compound & case & theory & remark & mixing energy relative to isostructural InSe and InTe sheets [meV atom⁻¹] \\
\hline
In₂TeSe & freestanding sheet & HSE03 & doubtful: it includes the strain energy of another functional's geometry & 2.681 \\